Calculated properties

Calculations on Al3Zn2NiY3 (space group P-62m, no. 189) with MACE-MPA-0 (machine-learned potential) yield a second-order elastic constant C44 of 58.82 GPa, a νH of 0.241, a longitudinal sound speed in the polycrystalline material of 5.001 km s⁻¹, a polycrystalline transverse sound velocity of 2.922 km s⁻¹ and a θD^el of 356.2 K.